Calculated properties

| Formula | Symmetry | Case | Functional | Mean density of states in a window of roughly ±0.4 eV centred on EF [states/eV per atom] |
|---|---|---|---|---|
| CsAgF3 | I4/mcm, no. 140 | - | LDA (VWN) | 0.253 |
| Ca2N (dicalcium nitride) | R-3m, no. 166 | O replacing N, 1 in every 16 substituted | LDA | 0.322 |